Calculated properties

Within MACE-MPA-0 (machine-learned potential), Ti2In2AgAl3 (space group Pmmm, no. 47) is found to have a Ti2Ag3Al3–Ti2In3Al3 mixing energy (Pmmm endmembers as reference) of -43.44 meV atom⁻¹.